Simulation summary

BaMg2FeH8 (P-3m1), (10-11) surface, ending in half a plane of Ba over 2 H, from the bulk band edges by HSE06 -> ionization potential (IP) 3.91 eV
KNaMoO₂F₄ (P4/nmm), (001) slab, outermost layer O, subsurface Na, from the bulk band edges by r²SCAN -> ionization potential (IP) 8.03 eV
BaB4O7 (Pnma), (001) surface, ending in BaB2O3 (out of BaB4O3) over 2 B (out of BaB4O3), 4 O, 4 O, BaB4O3 and BaB4O3, from the bulk band edges by r²SCAN -> ionization potential (IP) 5.58 eV
Cu₂Ga₂Se₃S (C2), (111̄) slab, outermost layer CuGaSeS, subsurface GaSe₂, from the bulk band edges by r²SCAN -> ionization potential (IP) 5.15 eV
Ba₃Mn₂IrO₉ (R3̄m), (101̄4) slab, outermost layer Mn₂O₂, subsurface 2 O, from the bulk band edges by HSE06 -> ionization potential (IP) 5.61 eV
LaPdSbO₆ (P3̄1c), (0001) slab, outermost layer a half-occupied layer of La, subsurface 3 O, from the bulk band edges by HSE06 -> ionization potential (IP) 5.45 eV
baylissite (K₂Mg(CO₃)₂·4H₂O), (100) slab, outermost layer H, subsurface O, from the bulk band edges by HSE06 -> ionization potential (IP) 6.70 eV
Sn₇GeO₁₆ (Immm), (110) slab, outermost layer 4 O, subsurface Sn₃Ge, from the bulk band edges by r²SCAN -> ionization potential (IP) 8.29 eV
Co₂Mn₃O₈ (Pmn2₁), (110) slab, outermost layer O, subsurface Mn (out of MnO), O (out of MnO₂), MnO (out of MnO₂), O (out of MnO), O and MnO, from the bulk band edges by r2SCAN+U -> ionization potential (IP) 6.63 eV
NaCl-type neodymium nitride, (311) slab, outermost layer a half-occupied layer of Nd, subsurface N, from the bulk band edges by HSE06 (remark: 4f levels left out) -> ionization potential (IP) 2.66 eV
α-silver gallium oxide, (011̄5) slab, outermost layer a half-occupied layer of Ag, subsurface O, from the bulk band edges by r²SCAN -> ionization potential (IP) 4.96 eV
W₃MoS₈ (P6̄m2), (0001) slab, outermost layer S, subsurface W, S, S and Mo, from the bulk band edges by HSE06 -> ionization potential (IP) 5.50 eV
strontium azide (Sr(N₃)₂) (Fddd), (001) slab, outermost layer a half-occupied layer of N, subsurface Sr, from the bulk band edges by r²SCAN -> ionization potential (IP) 7.62 eV
Sr2CoWO6 (P21/c), (001) surface, ending in O over 2 Sr, from the bulk band edges by HSE06 -> ionization potential (IP) 4.26 eV
HoHSe (P6̄m2), (112̄2) slab, outermost layer HoHSe, subsurface HoHSe, from the bulk band edges by HSE06 (remark: 4f levels left out) -> ionization potential (IP) 4.48 eV
Bi₃InMo₂O₁₂ (C2/c), (010) slab, outermost layer 4 O, subsurface 2 Mo, Bi, 4 O (out of 6 O), 2 O (out of 6 O), 2 Bi, In and 2 O, from the bulk band edges by HSE06 -> ionization potential (IP) 9.10 eV